Computed values

Formula	Space group	System	Method	Result
Cd3BeSe4	P-43m, cubic	-	r2SCAN, for one domain at 0 K	absolute c-axis piezoelectric strain coefficient d_33 0.0 pC/N
YSc2N3	P-3m1, trigonal	-	phonons at Γ and the response to a field (r2SCAN)	zero-frequency dielectric constant ε(0) given to AMSET 59.2; effective PO phonon energy ħω_PO 75 meV
K2Mg3S4	P2/c, monoclinic	-	r2SCAN	average volume per atom 25.3 A^3/atom
antiperovskite Pr3InN	Pm-3m	-	phonons alone in r2SCAN, at 300 K	r2SCAN electron mean free path at 300 K, including any spin-orbit correction 8.4 nm; phonon-limited electrical resistivity at 300 K 32.98 micro-ohm cm
Bi4CdO9	P2/c, monoclinic	temperature: 300	Boltzmann equation in PET-MAD, on a structure that the potential relaxed and DFT didn't	average phonon thermal conductivity at 300 K from Boltzmann transport with an ML potential 1.01 W/(m·K); MLIP-BTE lattice thermal conductivity κ_L in the best-conducting direction at 300 K 1.08 W/(m·K); Boltzmann-transport lattice thermal conductivity κ_l along the poorest-conducting direction at 300 K from a machine-learned force field 0.93 W/(m·K); lattice thermal conductivity anisotropy ratio κ_max/κ_min at 300 K (BTE, machine-learned potential) 1.17; orientation-averaged phonon thermal conductivity at 300 K excluding phonon-isotope scattering (BTE with MLIP force constants) 1.01 W/(m·K); MLIP-predicted mean relative line width of the phonon modes at 300 K from the Peierls-Boltzmann equation 5.43 %
SmPdZn(10-10)	P-62m, hexagonal	-	r2SCAN	surface energy 1.23 J/m^2
ZrNb2C2	Immm, orthorhombic	-	r2SCAN	resistivity ρ at 300 K 17.6 micro-ohm cm
FeAs4	P21/c, monoclinic	temperature: 300	Boltzmann equation in the hybrid HSE06	average κ_L at 300 K (HSE06, BTE) 14.42 W/(m·K); lowest principal lattice thermal conductivity (LTC) at 300 K from an HSE06 phonon BTE calculation 13.31 W/(m·K); ratio of κ_L along the most conductive direction to that along the least conductive at 300 K (Boltzmann transport, HSE06) 1.17; mean relative phonon linewidth at 300 K (BTE, HSE06) 0.34 %; proportion of lattice thermal conductivity due to interband phonon tunnelling at 300 K (Boltzmann transport, HSE06) 2.06 %